Computed values

crystal; space group; system; theory; remark; result
W-Mo-Al compound WMoAl2; P4mm; (110) facet, 9.1 Å film; HSE03+SOC; -; work function 4.49 eV
Ti-Bi compound TiBi; P4/nmm; -; r2SCAN; doubtful: it includes the strain energy of another functional's geometry; energy of formation -0.22 eV/atom
Pt5AlSn; P4/mmm; neutral Pt interstitial, 28-atom cell, from the pure elements; SG4; -; defect formation energy 0.12 eV
BeZnTe2; P3m1; (11-20) surface, 8.2 Å film; PBEsol+D3(BJ); -; electron affinity 3.33 eV
CdAt2; R-3m; sheet, 4 layers; rVV10; doubtful; hole mass (harmonic mean over directions) 0.626 m_e
Zn4SeTe2S; Cm; -; LDA; -; mean electron mass 0.12 m_e
Pd-Ni compound Pd3Ni7; C2/m; neutral Pd vacancy (V(Pd)) (next to 10 Ni and 2 Pd), 30-atom cell; PBEsol; -; "mean outward shift of the defect site's first shell of neighbours -0.065 Å; largest shift of a host atom 0.132 Å"
Cu2HfSe3; P21/m; -; PBEsol; -; median energy of the optical transitions 2.965 eV